DFT results

DyFe₄Te₄ (Cmmm, No. 65) / r2SCAN / shear modulus 19 GPa / elastic modulus (E) 51 GPa
ordered LiIn₀.₅Al₀.₅ (101) surface (Pmma, No. 51) / r2SCAN / γ_surf 0.59 J m⁻²
Hf₂MoO₆ (Pbcn, No. 60), temperature: 300 / r²SCAN+U / four-phonon scattering fraction for heat-carrying modes at 300 K from the Boltzmann transport equation with r2SCAN+U 2.8 % / phonon mean free path at 50% cumulative lattice thermal conductivity at 300 K (BTE, r2SCAN+U) 73.9 nm
Ag₂SiTe₃ (Cc, No. 9), temperature: 300 / Boltzmann equation in r²SCAN / average phonon linewidth-to-frequency ratio at 300 K from the Boltzmann transport equation with r2SCAN 8.79 %
ZnPt₃O₇ (Pmn2₁, No. 31) / r²SCAN+U / average volume per atom 10.8 Å3/atom
InCrTe₂ (P-3m1, No. 164) / r2SCAN / calculated E_g 0.00 eV
NdZn2Ge2 (I4/mmm) / r2SCAN / ω_log (r2SCAN) 9.2 meV / clean-limit London penetration depth (r2SCAN) 47 nm / intrinsic coherence length ξ_0 from r²SCAN 139 nm / r2SCAN superconducting gap anisotropy on the Fermi surface 22 % / r2SCAN product λ⟨ω²⟩ of EPC constant and mean square phonon frequency 137 meV²
ordered ZrAs₀.₅P₀.₅ (P6₃/mmc, No. 194) / r2SCAN / net magnetic moment μ 0.00 Bohr magnetons per atom
In₇Se₂S₇ (P3m1, No. 156) / r²SCAN+rVV10 / minimum ħω_p over polarizations 0.32 eV / principal plasma energy ratio ħω_p,mid/ħω_p,max 1 / flat-surface absorptance averaged over the solar spectrum 73 % / visible light transmission (VLT) at 200 nm film thickness 23 % / localized surface plasmon resonance quality factor −ε_1/ε_2 at 555 nm 0.00 / reflectance (555 nm) 22 %
TiAlSi (Cmcm, No. 63) / r2SCAN / average volume per atom 14.9 Å3/atom
ordered Hg₀.₅Cd₀.₅Te (11-20) surface (P3m1, No. 156) / r2SCAN / γ_surf 0.17 J m⁻²
Fe₄Co₃ (I4/mmm, No. 139) / r2SCAN / ΔH_f -0.20 eV atom⁻¹
GdReB₂ (Pnma, No. 62) / r²SCAN+rVV10 / ΔH_f -0.52 eV atom⁻¹
Ca₃Mg₂Cu₂As₄ (P-3m1, No. 164) / HSE06 / calculated smallest direct gap 1.47 eV
CsTi₂SbO₆ (0001) surface (P-3, No. 147) / r2SCAN / γ_surf 0.02 J m⁻²
YBiGaSbO₇ (Ima2, No. 46) / r2SCAN / K_0 153 GPa
Ta(AsO₃)(TeO₃) (P2₁, No. 4) / r²SCAN+rVV10 / average volume per atom 14.6 Å3/atom
AlIr₅V₆O₂₄ (C2/m, No. 12) / r²SCAN+U / phonon mean free path at 50% cumulative lattice thermal conductivity at 300 K (BTE, r2SCAN+U) 216.8 nm / four-phonon scattering fraction for heat-carrying modes at 300 K from the Boltzmann transport equation with r2SCAN+U 2.6 %
Mn₂B₂H (103) surface (I4₁/amd, No. 141) / r2SCAN / γ_surf 1.37 J m⁻²
ThGeO4 (I41/amd), (310) surface / r2SCAN / γ_surf 1.07 J m⁻²
Li2Ti3Pd2AuIn2Al (I-4m2), (001) surface / r2SCAN (remark: may be polar) / γ_surf 1.56 J m⁻²
Gd2W3O12 (P213) / HSE06 / calculated E_g 6.30 eV
Tb₅BS₄ (I4/m, No. 87) / r²SCAN+rVV10 (remark: 4f moments left out) / net magnetic moment μ 0.00 Bohr magnetons per atom
In₅Ta₅O₄(CN₂)F₂₀ (P4mm, No. 99) / HSE06 / static ε_r 18.1